| Formula | Theory | Remark | Result |
|---|---|---|---|
| Fm-3m NbN(100) on P63/mmc Sc2O2S(0001) | r2SCAN+rVV10 with HSE06 band edges | this method failed a lab check: a barrier's change between two metals on one substrate | electron barrier 0.893 eV; hole barrier 2.35 eV |
| tetragonal hafnium oxide (101)/Cu2CdSiSe4(110) junction | r2SCAN+rVV10 | - | work of separation 0.455 J/m²; shortest distance across 2.32 Å; interface dipole -0.199 eV |
| Ba0.5Sr0.5TiO3/K0.5Ag0.5TaO3 on K0.5Ag0.5TaO3(001) | a dielectric-dependent hybrid + spin-orbit coupling | this method failed a lab check: barrier for electrons | electron barrier from the first layer into the second 0.182 eV |
| aluminum(111) coating on potassium bromide (110) | r2SCAN+rVV10 | - | spacing 3.17 Å |
| C2/c GdNbO4(22-1) on Immm CsO(010), fit 3 | r2SCAN+rVV10 | - | work of separation 1.05 J/m²; shortest distance across 2.27 Å; interface dipole 2.90 eV |
| Fm-3m NiO(100) on I4/mcm CsN3(112) | r2SCAN+rVV10 with HSE06 band edges | - | valence offset (film less substrate) 1.17 eV; conduction offset (film less substrate) 0.391 eV |
| Pm-3m ScRh3(111) on P63mc BeO(0001)A | r2SCAN+rVV10 | this method failed a lab check: work of separation | work of separation 2.03 J/m² |
| niobium(110)/CaPdF6(01-12) junction | r2SCAN+rVV10 | - | shortest distance across 2.01 Å; interface dipole -2.69 eV |
| lithium hexafluorozirconate (10-10)/tin dioxide (100) junction | r2SCAN+rVV10 | - | work of separation 0.462 J/m²; shortest distance across 1.86 Å; interface dipole -1.30 eV |
| zirconium ditelluride (0001)/rhombohedral indium monoselenide (0001) junction | r2SCAN+rVV10 | this method failed a lab check: work of separation | work of separation 0.291 J/m² |
| Re(0001) on WO3(010) (monoclinic tungsten trioxide structure) | r2SCAN+rVV10 | - | spacing 1.14 Å |
| zirconium disulfide (0001)/OsAl2(001) junction | r2SCAN+rVV10 | - | work of separation 1.58 J/m²; shortest distance across 2.33 Å; interface dipole 2.12 eV |